Calculated properties

compound; symmetry; theory; result
Ti6Ir5Ge; C2/m; DFT-r2SCAN; DOS at E_F with SOC 0.47 per eV per atom
SrCuSn2; Cmcm; DFT-r2SCAN; "wavelength of the dip in reflectivity 450 nm; reflectivity at the dip wavelength 45 %"
La4SnAsSe2; P2/m; r²SCAN+rVV10; worst-axis ρ_0λ 31.6 ×10⁻¹⁶ Ω m²
V2CoIr; P4/mmm; DFT-r2SCAN; volume per atom 12.7 Å3/atom